DFT results

TASK predicts that Cd2Pb6TeSSe6 (space group I4mm) has a computed energy band gap of 0.6 eV. PBEsol gives the (110) surface plane of Al2CuNiRu (space group I4mm) (slab thickness = 6.3 Å) an electron work function of 4.8 eV.